Within rev-vdW-DF2, an ordered monolayer of the phosphonic acid C12H24F3O3P (R-PO(OH)2 → RPO3H* + ½ H2, R = 12,12,12-trifluorododecyl) on clean rhodium (111) surface (4.02 molecules per nm², 1 per cell) (remark: not checked against measurements) is found to have a reaction energy per molecule (from the uncoated surface and the gas, negative if favourable) of -2.44 eV, a reaction energy per area (from the uncoated surface and the gas, negative if favourable) of -9.8 eV/nm² and a work function of the uncoated surface of 5.46 eV.
An ordered monolayer of the thiol C18H38S (R-SH → RS* + ½ H2, R = octadecyl) on unfunctionalized RuAl(110) (3.99 molecules per nm², 1 per cell) was studied in rev-vdW-DF2 (remark: not checked against measurements; r2SCAN+rVV10's magnetism here may be an artefact), where its reaction energy per molecule (from the uncoated surface and the gas, negative if favourable) equals -3.65 eV, its reaction energy per area (from the uncoated surface and the gas, negative if favourable) equals -14.6 eV/nm² and its work function of the uncoated surface equals 4.97 eV.
Within BEEF-vdW on rev-vdW-DF2 geometries, an ordered monolayer of the carboxylic acid C9H18O2 (R-COOH → RCOO* + ½ H2, R = octyl) on unfunctionalized ZrN(100) (3.18 molecules per nm², 1 per cell) (remark: not checked against measurements) is found to have a reaction energy per molecule (from the uncoated surface and the gas, negative if favourable) of -3.33 eV and a work function of the uncoated surface of 2.70 eV.
Within r2SCAN+rVV10 on rev-vdW-DF2 geometries, an ordered monolayer of the phosphonic acid C8H19O3P (R-PO(OH)2 → RPO3H* + ½ H2, R = octyl) on clean titanium (0001) surface (3.85 molecules per nm², 2 per cell) (remark: not checked against measurements; r2SCAN+rVV10's magnetism here may be an artefact; a packing with broken molecules is lower, so the layer may not last; without spin, though the layer may be magnetic) is found to have a reaction energy per molecule (from the uncoated surface and the gas, negative if favourable) of -4.71 eV.
Within rev-vdW-DF2, an ordered monolayer of the phosphonic acid C12H24F3O3P (R-PO(OH)2 → RPO3H* + ½ H2, R = 12,12,12-trifluorododecyl) on bare TiN(100) (3.2 molecules per nm², 2 per cell) (remark: not checked against measurements) is found to have a reaction energy per molecule (from the uncoated surface and the gas, negative if favourable) of -3.94 eV, a reaction energy per area (from the uncoated surface and the gas, negative if favourable) of -12.6 eV/nm² and a work function of the uncoated surface of 3.18 eV.
An ordered monolayer of the aminosilane C8H21NSi (O-H* + R-SiMe2(NMe2) → O-SiMe2R* + HNMe2, R = butyl) on hydroxylated rutile SnO2(110), with 4.7 terminal OH and 4.7 bridging OH per nm² (3.11 molecules per nm², 2 per cell) was studied in BEEF-vdW on rev-vdW-DF2 geometries (remark: not checked against measurements; sensitive to the slab's thickness), where its reaction energy per molecule (from the uncoated surface and the gas, negative if favourable) equals -0.28 eV.
An ordered monolayer of the thiol C6HF5S (R-SH → RS* + ½ H2, R = pentafluorophenyl) on bare Ag(111) (2.78 molecules per nm², 1 per cell) was studied in rev-vdW-DF2 (remark: not checked against measurements; without the metal adatoms that real thiolates bind), where its reaction energy per molecule (from the uncoated surface and the gas, negative if favourable) equals -1.03 eV and its reaction energy per area (from the uncoated surface and the gas, negative if favourable) equals -2.9 eV/nm².
Within rev-vdW-DF2, an ordered monolayer of the thiol C6HF5S (R-SH → RS* + H*, R = pentafluorophenyl, H* on a surface anion) on clean monoclinic HfO2(001) (2.53 molecules per nm², 2 per cell) (remark: not checked against measurements; the surface may rebuild to a lower form; includes a rearrangement of the surface) is found to have a reaction energy per molecule (from the uncoated surface and the gas, negative if favourable) of -1.92 eV and a reaction energy per area (from the uncoated surface and the gas, negative if favourable) of -4.9 eV/nm².
An ordered monolayer of the amine C6H7N (R-NH2 → RNH2*, R = phenyl) on clean β-Mo2N(001) slab (3.69 molecules per nm², 2 per cell) was studied in optB88-vdW on rev-vdW-DF2 geometries (remark: not checked against measurements; r2SCAN+rVV10's magnetism here may be an artefact; the uncoated surface has a lower, rebuilt form; a ring has leant over, and binds through its carbons), where its reaction energy per molecule (from the uncoated surface and the gas, negative if favourable) equals -1.62 eV.
An ordered monolayer of the phosphonic acid C4H11O3P (R-PO(OH)2 → RPO3* + H2, R = butyl) on bare Ta(110) (4.35 molecules per nm², 1 per cell) was studied in rev-vdW-DF2 (remark: not checked against measurements), where its reaction energy per molecule (from the uncoated surface and the gas, negative if favourable) equals -4.08 eV, its reaction energy per area (from the uncoated surface and the gas, negative if favourable) equals -17.7 eV/nm² and its work function of the uncoated surface equals 5.03 eV.
Within optB88-vdW on rev-vdW-DF2 geometries, an ordered monolayer of the carboxylic acid C13H26O2 (R-COOH → RCOO* + H*, R = dodecyl, H* on a surface anion) on bare GaN(10-10) (4.06 molecules per nm², 2 per cell) (remark: not checked against measurements) is found to have a reaction energy per molecule (from the uncoated surface and the gas, negative if favourable) of -4.49 eV.
Within rev-vdW-DF2, an ordered monolayer of the thiol C6H6S (R-SH → RS* + H*, R = phenyl, H* on a surface anion) on bare tetragonal SrTiO3(001), SrO-ended (4.95 molecules per nm², 3 per cell) (remark: not checked against measurements; protons moved, so the layer isn't quite the equation's product) is found to have a reaction energy per molecule (from the uncoated surface and the gas, negative if favourable) of -1.46 eV and a reaction energy per area (from the uncoated surface and the gas, negative if favourable) of -7.2 eV/nm².
Within rev-vdW-DF2, an ordered monolayer of the thiol C11H25NS (R-SH → RS* + H*, R = 11-aminoundecyl, H* on a surface anion) on unfunctionalized AlN(10-10) (3.24 molecules per nm², 1 per cell) (remark: not checked against measurements) is found to have a reaction energy per molecule (from the uncoated surface and the gas, negative if favourable) of -3.93 eV and a reaction energy per area (from the uncoated surface and the gas, negative if favourable) of -12.7 eV/nm².
An ordered monolayer of the thiol C2H6S (R-SH → RS* + H*, R = ethyl, H* on a surface anion) on bare wurtzite ZnO(10-10) (3.98 molecules per nm², 2 per cell) was studied in optB88-vdW on rev-vdW-DF2 geometries (remark: not checked against measurements), where its reaction energy per molecule (from the uncoated surface and the gas, negative if favourable) equals -2.07 eV.
Within optB88-vdW on rev-vdW-DF2 geometries, an ordered monolayer of the phosphonic acid C6H7O3P (R-PO(OH)2 → RPO3H* + H*, R = phenyl, H* on a surface anion) on clean monoclinic ZrO2(001) (2.48 molecules per nm², 2 per cell) (remark: not checked against measurements; the surface may rebuild to a lower form; protons moved, so the layer isn't quite the equation's product; includes a rearrangement of the surface) is found to have a reaction energy per molecule (from the uncoated surface and the gas, negative if favourable) of -4.03 eV.
Within optB88-vdW on rev-vdW-DF2 geometries, an ordered monolayer of the sulfonic acid C18H38O3S (R-SO3H → RSO3* + H*, R = octadecyl, H* on a surface anion) on alpha-phase Al2O3 with a clean exposed (1-102) plane (4.11 molecules per nm², 1 per cell) (remark: not checked against measurements) is found to have a reaction energy per molecule (from the uncoated surface and the gas, negative if favourable) of -5.57 eV.
An ordered monolayer of the amine C12H27N (R-NH2 → RNH2*, R = dodecyl) on bare Pd(111) (5.09 molecules per nm², 1 per cell) was studied in optB88-vdW on rev-vdW-DF2 geometries (remark: not checked against measurements; r2SCAN+rVV10's magnetism here may be an artefact), where its reaction energy per molecule (from the uncoated surface and the gas, negative if favourable) equals -2.11 eV.
Within BEEF-vdW on rev-vdW-DF2 geometries, an ordered monolayer of the alcohol C8H18O (R-OH → RO* + ½ H2, R = octyl) on clean iridium (111) surface (3.93 molecules per nm², 1 per cell) (remark: not checked against measurements; a thicker slab probably binds a little more strongly) is found to have a reaction energy per molecule (from the uncoated surface and the gas, negative if favourable) of -0.17 eV.
An ordered monolayer of the carboxylic acid C7HF5O2 (R-COOH → RCOO* + ½ H2, R = pentafluorophenyl) on unfunctionalized NiAl(110) (4.33 molecules per nm², 2 per cell) was studied in r2SCAN+rVV10 on rev-vdW-DF2 geometries (remark: not checked against measurements), where its reaction energy per molecule (from the uncoated surface and the gas, negative if favourable) equals -2.06 eV and its work function of the uncoated surface equals 4.86 eV.
An ordered monolayer of the phosphonic acid C10H6F17O3P (R-PO(OH)2 → RPO3* + H2, R = 1H,1H,2H,2H-perfluorodecyl) on clean cobalt (0001) surface (3.81 molecules per nm², 2 per cell) was studied in BEEF-vdW on rev-vdW-DF2 geometries (remark: not checked against measurements), where its reaction energy per molecule (from the uncoated surface and the gas, negative if favourable) equals -1.67 eV and its work function of the uncoated surface equals 5.14 eV.
An ordered monolayer of the thiol C12H26S (R-SH → RS* + ½ H2, R = dodecyl) on bare β-Mo2N-type tetragonal W2N(001) (3.64 molecules per nm², 2 per cell) was studied in optB88-vdW on rev-vdW-DF2 geometries (remark: not checked against measurements; the uncoated surface has a lower, rebuilt form), where its reaction energy per molecule (from the uncoated surface and the gas, negative if favourable) equals -3.56 eV.
Within optB88-vdW on rev-vdW-DF2 geometries, an ordered monolayer of the phosphonic acid C12H27O3P (R-PO(OH)2 → RPO3H* + ½ H2, R = dodecyl) on clean nickel (111) surface (4.81 molecules per nm², 1 per cell) (remark: not checked against measurements) is found to have a reaction energy per molecule (from the uncoated surface and the gas, negative if favourable) of -2.93 eV.
Within rev-vdW-DF2, an ordered monolayer of the thiol C4H10S (R-SH → RS* + ½ H2, R = butyl) on unfunctionalized TiC(100) (3.57 molecules per nm², 1 per cell) (remark: not checked against measurements) is found to have a reaction energy per molecule (from the uncoated surface and the gas, negative if favourable) of -1.19 eV, a reaction energy per area (from the uncoated surface and the gas, negative if favourable) of -4.2 eV/nm² and a work function of the uncoated surface of 4.68 eV.
Within rev-vdW-DF2, an ordered monolayer of the amine C18H39N (R-NH2 → RNH2*, R = octadecyl) on bare TiO2(110) in the rutile structure (3.49 molecules per nm², 2 per cell) (remark: not checked against measurements; sensitive to the slab's thickness) is found to have a reaction energy per molecule (from the uncoated surface and the gas, negative if favourable) of -2.63 eV and a reaction energy per area (from the uncoated surface and the gas, negative if favourable) of -9.2 eV/nm².
An ordered monolayer of the thiol C8H18S (R-SH → RS* + H*, R = octyl, H* on a surface anion) on bare RuO2(110) (2.55 molecules per nm², 1 per cell) was studied in rev-vdW-DF2 (remark: not checked against measurements; r2SCAN+rVV10's magnetism here may be an artefact; without spin, though the layer may be magnetic), where its reaction energy per molecule (from the uncoated surface and the gas, negative if favourable) equals -2.91 eV and its reaction energy per area (from the uncoated surface and the gas, negative if favourable) equals -7.4 eV/nm².
Within rev-vdW-DF2, an ordered monolayer of the sulfonic acid C6H6O3S (R-SO3H → RSO3* + H*, R = phenyl, H* on a surface anion) on bare hexagonal La2O3(0001) (2.99 molecules per nm², 2 per cell) (remark: not checked against measurements; includes a rearrangement of the surface) is found to have a reaction energy per molecule (from the uncoated surface and the gas, negative if favourable) of -2.76 eV and a reaction energy per area (from the uncoated surface and the gas, negative if favourable) of -8.3 eV/nm².
Within optB88-vdW on rev-vdW-DF2 geometries, an ordered monolayer of the amine C8H19N (R-NH2 → RNH2*, R = octyl) on bare θ-TaN(0001), Ta termination (5.38 molecules per nm², 2 per cell) (remark: not checked against measurements; the uncoated surface has a lower, rebuilt form) is found to have a reaction energy per molecule (from the uncoated surface and the gas, negative if favourable) of -1.85 eV.
Within BEEF-vdW on rev-vdW-DF2 geometries, an ordered monolayer of the thiol C8H18S (R-SH → RS* + H*, R = octyl, H* on a surface anion) on bare β-Ga2O3(010) (4.37 molecules per nm², 3 per cell) (remark: not checked against measurements; the uncoated surface has a lower, rebuilt form) is found to have a reaction energy per molecule (from the uncoated surface and the gas, negative if favourable) of -1.93 eV.
Within r2SCAN+rVV10 on rev-vdW-DF2 geometries, an ordered monolayer of the alcohol C12H26O (R-OH → RO* + ½ H2, R = dodecyl) on clean platinum (111) surface (3.75 molecules per nm², 1 per cell) (remark: not checked against measurements) is found to have a reaction energy per molecule (from the uncoated surface and the gas, negative if favourable) of -0.72 eV and a work function of the uncoated surface of 5.84 eV.
Within r2SCAN+rVV10 on rev-vdW-DF2 geometries, an ordered monolayer of the carboxylic acid C11H5F17O2 (R-COOH → RCOO* + ½ H2, R = 1H,1H,2H,2H-perfluorodecyl) on bare WC(0001), ending in W (2.28 molecules per nm², 1 per cell) (remark: not checked against measurements; a carboxylate has bent over, and binds through its carbon too) is found to have a reaction energy per molecule (from the uncoated surface and the gas, negative if favourable) of -2.59 eV.
An ordered monolayer of the carboxylic acid C3H6O2 (R-COOH → RCOO* + ½ H2, R = ethyl) on clean gold (111) surface (5.49 molecules per nm², 2 per cell) was studied in rev-vdW-DF2 (remark: not checked against measurements; without the herringbone reconstruction), where its reaction energy per molecule (from the uncoated surface and the gas, negative if favourable) equals 0.08 eV, its reaction energy per area (from the uncoated surface and the gas, negative if favourable) equals 0.5 eV/nm² and its work function of the uncoated surface equals 5.48 eV.
Within rev-vdW-DF2, an ordered monolayer of the phosphonic acid C7H9O3P (R-PO(OH)2 → RPO3H* + ½ H2, R = benzyl) on clean ruthenium (0001) surface (3.97 molecules per nm², 2 per cell) (remark: not checked against measurements) is found to have a reaction energy per molecule (from the uncoated surface and the gas, negative if favourable) of -2.46 eV, a reaction energy per area (from the uncoated surface and the gas, negative if favourable) of -9.8 eV/nm² and a work function of the uncoated surface of 5.39 eV.